With r²SCAN with HSE06's shift, we obtain for AlHfZrLaON glass (12.8 at.% Al, 11.7 at.% Hf, 8.3 at.% Zr, 4.9 at.% La, 54.3 at.% O and 8.1 at.% N) (remark: a learned potential made the glass) a calculated Tauc bandgap Eg of 4.09 eV and a refractive index at 633 nm of 2.065. Calculations on aluminum zirconium hafnium oxide glass (Al₀.₄₈Zr₀.₃Hf₀.₂₂O₁.₇₆) with r²SCAN with HSE06's shift (remark: a learned potential made the glass) yield a calculated Tauc bandgap Eg of 5.39 eV and a refractive index at 633 nm of 1.947.